Calculations on the Sc-Ti compound Sc₂Ti (#12) with r²SCAN yield a net magnetization of 0.0 μB per atom.

With r²SCAN, we obtain for EuZnAsH (P3m1) a net magnetization of 1.8 μB per atom.

With r2SCAN+rVV10, we obtain for K2HgPaI6 (R3) a net magnetization of 0.1 μB per atom.

With r2SCAN+rVV10, we obtain for CrMo2Te2Se4 (Pc) a net magnetization of 0.0 μB per atom.

Calculations on the Zr-Mn-Rh-Zn compound ZrMnRh₄Zn₂ (#123) with r²SCAN yield a net magnetization of 0.0 μB per atom.

Calculations on the sodium ruthenium oxide Na₂RuO₃ (#15) with r²SCAN yield a net magnetization of 0.0 μB per atom.

With r²SCAN, we obtain for the Sc-Mg-Co-Pd compound Sc₅Mg₂Co₂Pd (#127) a net magnetization of 0.0 μB per atom.

Calculations on the sodium lithium iridium chloride NaLiIrCl₆ (#163) with r²SCAN yield a net magnetization of 0.1 μB per atom.

Calculations on FrNiO₈Se₂ (#2) with r2SCAN+U yield a net magnetization of 0.0 μB per atom.

With r²SCAN, we obtain for the Mg-Ni-Pt compound MgNiPt₂ (#65) a net magnetization of 0.3 μB per atom.

Calculations on the potassium copper palladium fluoride K₂Cu₃PdF₁₂ (#5) with r2SCAN+U yield a net magnetization of 0.0 μB per atom.

With r2SCAN+rVV10, we obtain for MgMnSe2 (Pna21) a net magnetization of 0.0 μB per atom.